InGaZnO4 quenched into the amorphous state at 3 K ps⁻¹, 24 Ga atoms, melt-quench model no. 8, without defects by DFT (r2SCAN) (remark: not checked against measurements; a learned potential made the glass) => standard deviation of per-atom Ga 1s binding-energy shifts in the initial-state approximation 0.17 eV, minimum initial-state Ga 1s binding energy shift relative to the mean -0.41 eV, maximum initial-state Ga 1s binding-energy shift relative to the mean over these atoms 0.30 eV